First-principles data

With LAK, we obtain for MoNbTiSi$_6$ in P2 (+2.25% biaxial strain in the (001) plane) a density of states within about 0.2 eV of the Fermi energy of 0.290 states/eV per atom. Calculations on PbSiCSn in Pmm2 (+2% uniaxial strain along [010], other dimensions held) with rev-vdW-DF2 yield a density of states within about 0.2 eV of the Fermi energy of 0.279 states/eV per atom, an average electron speed at the Fermi level of 8.578 10⁵ m/s and an applied uniaxial stress (σ > 0 for tension) of 1.634 GPa. Calculations on GeSc$_2$Se$_2$Te$_2$ in R3m (at 1 GPa) with DFT (LDA) yield a density of states within about 0.2 eV of the Fermi energy of 0.807 states/eV per atom. With DFT (r2SCAN), we obtain for ZnHg$_3$ in Fm-3m a density of states within about 0.2 eV of the Fermi energy of 0.263 states/eV per atom. With DFT-PBE, we obtain for ZrTaC2 in P4/mmm (-1.6% biaxial strain in the (001) plane) a density of states within about 0.2 eV of the Fermi energy of 0.281 states/eV per atom, an average electron speed at the Fermi level of 7.529 10⁵ m/s, a strain energy of 13.78 meV/atom and an average in-plane stress (σ$_{xx}$ + σ$_{yy}$)/2 (tensile > 0) of -11.35 GPa. Calculations on VMnPSb in P3m1 (at 2 GPa) with DFT (LDA) yield a density of states within about 0.2 eV of the Fermi energy of 0.634 states/eV per atom, an average electron speed at the Fermi level of 2.137 10⁵ m/s, a spin polarization near the Fermi level of -16.58 % and a maximum site-projected spin moment of 1.783 Bohr magnetons. Calculations on L12 InPt$_3$ in Pm-3m with DFT (LDA) yield a density of states within about 0.2 eV of the Fermi energy of 0.727 states/eV per atom, an average electron speed at the Fermi level of 4.031 10⁵ m/s, a shear modulus (VRH average) of 79.13 GPa, an isotropic Young's modulus in the Voigt–Reuss–Hill (VRH) scheme of 214.4 GPa, a c$_{11}$ of 318.9 GPa and a c$_{12}$ of 208.5 GPa. Calculations on orthorhombic As with DFT (LDA) yield a density of states within about 0.2 eV of the Fermi energy of 0.086 states/eV per atom, a shear modulus (VRH average) of 18.85 GPa, an isotropic Young's modulus in the Voigt–Reuss–Hill (VRH) scheme of 49.40 GPa and a Poisson's ratio from the Hill-averaged bulk and shear moduli of 0.310. Experiment gives As (R-3m) a Young's modulus of 39 GPa. With RPBE, we obtain for Cu a density of states within about 0.2 eV of the Fermi energy of 0.300 states/eV per atom, an average electron speed at the Fermi level of 11.16 10⁵ m/s, a c$_{11}$ of 144.9 GPa, a c$_{12}$ of 106.6 GPa and a c$_{44}$ of 74.97 GPa. In the lab, it shows a C11 of 168 GPa (fcc, single crystal), a C12 of 123 GPa (fcc, single crystal, 298 K) and a C44 of 75 GPa (from elastic measurements). With DFT-PBEsol, we obtain for Ti2IrCu in P4/mmm (on the lattice of Ti2CoCu) a density of states within about 0.2 eV of the Fermi energy of 0.836 states/eV per atom and an average electron speed at the Fermi level of 2.304 10⁵ m/s. Calculations on Ti2P2As3Cl3 in Cm with DFT (LDA) yield a density of states within about 0.2 eV of the Fermi energy of 0.587 states/eV per atom. Calculations on CuInOTe in Pmm2 (on the lattice of ScCuOTe) with PBE+U (remark: doubtful) yield a density of states within about 0.2 eV of the Fermi energy of 0.234 states/eV per atom. With DFT-PBE, we obtain for Al$_2$PBi in R3m (+0.75% biaxial strain in the (11-20) plane) a density of states within about 0.2 eV of the Fermi energy of 0.055 states/eV per atom, a strain energy of 1.011 meV/atom and an average in-plane stress (σ$_{xx}$ + σ$_{yy}$)/2 (tensile > 0) of 0.818 GPa. With DFT-PBEsol, we obtain for Al$_6$La in Pm-3m (remark: doubtful: the average over energy may be far from the value at the Fermi level itself, and can even change the other way) a density of states within about 0.2 eV of the Fermi energy of 2.614 states/eV per atom. Calculations on Ta$_2$SeS in P-6m2 with DFT-PBEsol yield a density of states within about 0.2 eV of the Fermi energy of 0.649 states/eV per atom and an average electron speed at the Fermi level of 5.222 10⁵ m/s. With LAK, we obtain for VCuCsN2 in P-4m2, No. 115 a density of states within about 0.2 eV of the Fermi energy of 0.194 states/eV per atom, a spin polarization near the Fermi level of 85.66 % and a maximum site-projected spin moment of 1.089 Bohr magnetons.